Calculated properties

Co₄Fe₅ (I4/mmm) (elements: metals) was studied in DFT-r2SCAN, where its minimum swap energy ΔE_swap over pairs of unlike atoms equals 0.32 eV.

Within DFT-r2SCAN, GaScN₂ (P3m1) is found to have a minimum swap energy ΔE_swap over pairs of unlike atoms of 0.90 eV.

AgCdAlTe3 (Cm) was studied in DFT-r2SCAN, where its minimum swap energy ΔE_swap over pairs of unlike atoms equals 0.13 eV.

CuPd₆Fe₂ (Fmmm) was studied in DFT-r2SCAN, where its minimum swap energy ΔE_swap over pairs of unlike atoms equals 0.15 eV.

Within r²SCAN+rVV10, ZnAs (Pbca) is found to have a minimum swap energy ΔE_swap over pairs of unlike atoms of 2.27 eV.

Ga₂Ni₄Li₃ (P3̄m1) was studied in DFT-r2SCAN, where its minimum swap energy ΔE_swap over pairs of unlike atoms equals 0.22 eV.

Hg₂AcCa (Fm3̄m) was studied in DFT-r2SCAN, where its minimum swap energy ΔE_swap over pairs of unlike atoms equals 0.43 eV.

RhTiAs (Pnma) was studied in DFT-r2SCAN, where its minimum swap energy ΔE_swap over pairs of unlike atoms equals 2.27 eV.

Co₂Na₃SbO₆ (C2/m) was studied in r²SCAN+U, where its minimum swap energy ΔE_swap over pairs of unlike atoms equals 1.26 eV.

Within DFT-r2SCAN, AlMg₁₄CuO₁₆ (Pmmm) is found to have a minimum swap energy ΔE_swap over pairs of unlike atoms of -0.27 eV.

Within r²SCAN+rVV10, NbCu₃Te₄ (I4̄2m) (remark: another defect is cheaper) is found to have a minimum swap energy ΔE_swap over pairs of unlike atoms of 1.57 eV.

Pb₄NaRb₃ (Cmcm) (elements: metals) was studied in DFT-r2SCAN, where its minimum swap energy ΔE_swap over pairs of unlike atoms equals 0.94 eV.

Within DFT-r2SCAN, V3MnIr4 (Cmmm) is found to have a minimum swap energy ΔE_swap over pairs of unlike atoms of 0.10 eV.

Within DFT-HSE06, MoLu₂O₆ (C2/c) is found to have a minimum swap energy ΔE_swap over pairs of unlike atoms of 2.53 eV.

Within DFT-r2SCAN, GaMg₂AgS₄ (Pmn2₁) (elements: metals) is found to have a minimum swap energy ΔE_swap over pairs of unlike atoms of 0.43 eV.

Within DFT-r2SCAN, VCo₂Si (Fm3̄m) is found to have a minimum swap energy ΔE_swap over pairs of unlike atoms of 0.84 eV.